Calculated properties

Within r2SCAN+rVV10, the reaction O-H* + Ru(EtCp)(NC4H4) → O-Ru(EtCp)* + pyrrole (Ru(EtCp)(NC4H4) = (ethylcyclopentadienyl)(pyrrolyl)ruthenium) at a full inhibitor layer of acetic acid (bound by AcOH + OH* → C2H3O2* + H2O; 3.4 per nm²), less one molecule per cell, on a-SiO$_{2}$ with a surface OH coverage of 4.1 per nm² (in-plane cell area 1.45 nm²) (remark: one patch of a glass that a learned potential made; the slab has a lower form) is found to have a Bader charge of the reacting O atom at the transition state of -1.57 e, a Bader charge of the reacting H atom at the transition state of 0.51 e, a Bader charge of the reacting Ru atom at the transition state of 0.79 e and a Bader charge of the reacting N atom at the transition state of -1.19 e.